Computed values

a-In–Ga–Zn–O with cation ratio In:Ga:Zn = 2:2:1, O atom (bonded to 1 In, 1 Ga and 2 Zn at 1.87 to 2.25 Å), defect-free, melt-quenched sample 6
functional: LAK on r²SCAN geometries
remark: such values missed their lab check; a learned potential made the glass
¹⁷O C_Q: -2.50 MHz

wurtzite-structure GaN with 33.3% of its cation sites occupied by Sb, zero pressure, one Ga32Sb16N48 SQS, single-domain state
functional: LDA
remark: the same calculation in r2SCAN+rVV10 missed its lab check; functionals disagree widely
piezoelectric coefficient d33: -3.0 pm/V
effective d33,f of a film clamped by its substrate, along c: -4.10 pm/V

zinc-blende InP [F-43m], Pb on In's site, in the growth that favours it most, with chemical potentials relative to the elements of -0.02 eV for Pb and -0.66 eV for In
functional: r²SCAN+rVV10 with HSE06 band edges
remark: not checked against measurements
defect formation energy of the +1 charge state for E_F at the valence band edge: -0.05 eV
defect formation energy of the -1 charge state for E_F at the valence band edge: 2.85 eV
ΔH_f (E_F = E_VBM + E_g/2): 0.66 eV

a single Cu adatom at a close-packed step, with Si in every second site of its edge, of Cu(100)
functional: transition-state theory on PBEsol with r²SCAN+rVV10's prefactor
remark: the same calculation in r2SCAN+rVV10 missed its lab check on barriers; the added element's arrangement is assumed
single-path rate of adatom descent at the step via the hopping mechanism at 25 °C: 29 s⁻¹
single-path rate of adatom descent at the step via the hopping mechanism at 100 °C: 5100 s⁻¹
single-path rate of adatom descent at the step via the hopping mechanism at 250 °C: 1.8e+06 s⁻¹
single-path rate of adatom descent at the step via the hopping mechanism at 400 °C: 4.7e+07 s⁻¹

sulfur substituted for scandium at the symmetrical Σ11 (113)[1-10] tilt boundary in Al3Sc with the L1_2 structure, most compressed Sc substitutional site, solute coverage 1/1.11 nm⁻²
functional: r²SCAN
remark: not checked against measurements; the solute relaxes over 1 Å off that site
E_seg relative to a substitutional site in bulk Al3Sc (negative if bound): -0.37 eV

the gas-phase reaction [Mg(iPr)2]2 → 2 Mg(iPr)2
functional: a collision-limit estimate on ωB97M-V//PBE0-D3(BJ)
remark: not checked against measurements
log10 of an upper bound on the high-pressure rate constant in s⁻¹ at 200 °C: 7.6
log10 of an upper bound on the high-pressure rate constant in s⁻¹ at 300 °C: 9.8
log10 of an upper bound on the high-pressure rate constant in s⁻¹ at 400 °C: 11.3

β-Si3N4 [P63/m], interstitial N, charge +2, spin 1/2, about Cs symmetry, nucleus: N with 1 N at 1.17 Å and 1 Si at 1.74 Å, part of the defect and with the most spin
functional: DD-PBE0 on HSE06 geometries
a_iso(¹⁴N): 30.5 MHz
¹⁴N anisotropic hyperfine constant b (A∥ = a + 2b): 33.7 MHz
¹⁴N quadrupole coupling constant e²qQ/h: 4.37 MHz
site spin magnetisation (Voronoi-cell integration): 0.595 electrons

the gas-phase abstraction Nb((CH3)3CN)(N(CH3)2)3 + H → Nb((CH3)3CN)(CH3NCH2)(N(CH3)2)2 + H2
functional: ωB97M-V//ωB97X-D3(BJ)
remark: this method missed its lab check on transition metals' reaction enthalpies
ΔH of reaction at 298 K: -61.7 kJ mol⁻¹
ΔG_r at 1 bar and 100 °C: -77.0 kJ mol⁻¹
ΔG_r at 1 bar and 200 °C: -81.0 kJ mol⁻¹
ΔG_r at 1 bar and 300 °C: -85.1 kJ mol⁻¹
ΔG_r at 1 bar and 400 °C: -89.3 kJ mol⁻¹

Mo(cyclo[C(CHCH3)CHCHCHCHCH]) adsorbed on Mo(110)
functional: rev-vdW-DF2
q_Bader(ads): -1.39 e
Δφ on adsorption at 1.12 nm² per adsorbate: -1.11 eV
maximum harmonic vibrational wavenumber of the adsorbate: 3071 cm⁻¹

Ru self-diffusion along the (10-11)[1-210] symmetric tilt grain boundary in hcp Ru
functional: PBEsol
remark: the same calculation in r2SCAN missed its lab check
E_m of the Ru vacancy along [1-210]: 1.54 eV
E_m of the Ru vacancy along [10-1-2]: 2.49 eV
E_m of the Ru self-interstitial along [1-210]: 0.98 eV

perovskite SrTiO3 with 1 Mg for Ti and 2 Ta for Ti in 8 formula units, lowest arrangement found, stress-free, space group P1, pseudocubic axes a ≤ b ≤ c
functional: r²SCAN+rVV10
remark: not checked against measurements; the cell is polar, so this may be a frozen ferroelectric's response; its symmetry isn't settled; omits the quantum motion that keeps real SrTiO3 non-polar; includes local shifts around the defects
ionic polarization P_ion (nominal charges): 5.4 μC cm⁻²

gas-phase dissociative electron attachment e⁻ + Ru(EtCp)Me(CO)2 → Ru(EtCp)(CO)2⁻ + CH3
functional: B2GP-PLYP-D3(BJ)//ωB97X-D3(BJ)
remark: not checked against measurements
thermodynamic energy threshold E_thr at 0 K: 0.31 eV

monoclinic (P21/c) HfO2 with Al on 12.5% of the cation sites and compensating vacancies on 3.12% of the O sites, with the dopants filling adjacent cation planes in turn, normal to the polar phase's a axis, stress-free, Hf28Al4O62 cell
functional: HSE06 on r²SCAN+rVV10 geometries
remark: not checked against measurements
relative energy (polar Pca2_1 phase = 0): -74.8 meV per formula unit

polar Pca2_1 ZrO2(111) slab between the (0001) faces of two ruthenium electrodes shorted together, 6-cation-plane film, Ru (hcp) strained to match, abrupt contacts, single-domain state, P vs. cubic fluorite
functional: r²SCAN+rVV10
remark: not checked against measurements
film-center-to-bulk ratio of out-of-plane polarization: 112 %

hydrogen interstitial defect in a-In-Ga-O, In/Ga = 1/2, charge +1, hydroxyl O bonded to Ga at 1.91 Å and In at 2.29 and 2.33 Å, next O at 1.8 Å from H
functional: r²SCAN
remark: a learned potential made the glass; this method's wavenumbers just missed their lab check
harmonic wavenumber of the O–H stretching mode: 3226 cm⁻¹
length of the O–H bond: 0.991 Å
q_Bader(H): 0.61 e

amorphous Ga-Zn oxide (Ga:Zn = 1:5), Zn atom (bonded to 3 O and 1 H; to 4 O without the defect; 1.80 Å from the defect) at interstitial H (charge -1; as H on metal; nearest metals Zn at 1.6 Å, Zn at 1.8 Å, Zn at 2.6 Å, Ga at 2.9 Å and Zn at 3.2 Å)
functional: r²SCAN
remark: not checked against measurements; a learned potential made the glass; usually not the lowest form at this charge; without the cell's charged background, about 0.2 eV higher per unit of positive charge; with the core hole its sign may differ
initial-state contribution to the Zn 1s binding energy shift from the average over Zn atoms in the defect-free film: 0.52 eV
defect-induced initial-state shift in the Zn 1s binding energy of the same atom: 0.29 eV